| formula | symmetry | theory | density [g/cm³] | energy above competing phases [meV/atom] | cohesive energy [eV/atom] | states at Fermi level [per eV per atom] |
|---|---|---|---|---|---|---|
| HfB12 (hafnium boride) | Fm-3m | r2SCAN+rVV10 | 5.12 | 52 | 6.53 | 0.09 |
| Sr2Ag3 intermetallic | Cmcm | r2SCAN | 5.74 | 17 | 2.71 | 0.46 |